Simulation summary

According to r²SCAN+rVV10, a NbIr3 (110)/Ca3GeO (121) stack has a d_min (film–substrate) of 2.42 angstrom and an interface dipole Δ of 2.62 eV.
According to r²SCAN+rVV10, a BaPd (010)/SrY2O4 (001) stack has a d_min (film–substrate) of 2.53 angstrom and an interface dipole Δ of 0.169 eV.
At the r²SCAN+rVV10 level, a Ru5Si3 (010)/Cu2HgGeS4 (110) stack shows a d_min (film–substrate) of 2.26 angstrom and an interface dipole Δ of -0.668 eV.
According to r²SCAN+rVV10, Fm-3m TaC(100) on R-3m NaScO2(10-14) has a d_min (film–substrate) of 2.22 angstrom and an interface dipole Δ of 2.12 eV.
According to r²SCAN+rVV10, Fm-3m NiSi2(111) on Cmce Ta3I7(001) has a d_min (film–substrate) of 2.72 angstrom and an interface dipole Δ of 0.118 eV.
According to r²SCAN+rVV10, a hexagonal NbN (10-12)/ZnIn2Se4 (001) stack, fit 4 has a d_min (film–substrate) of 2.55 angstrom and an interface dipole Δ of -0.518 eV.
At the r²SCAN+rVV10 level, Fm-3m Al(111) on P-31m Li2ZrF6(10-11), fit 4 shows a d_min (film–substrate) of 1.99 angstrom and an interface dipole Δ of 0.740 eV.
According to r²SCAN+rVV10, P63/mmc C(0001) on R-3 CaPtF6(01-12) has a d_min (film–substrate) of 2.76 angstrom and an interface dipole Δ of -0.720 eV.